## CuInTe2 in P-4m2, sheet, 1 layer
HSE results
calculated minimum direct energy gap: 1.772 eV
experimental value: bulk CuInTe2 (chalcopyrite, I-42d): band gap = 0.98 eV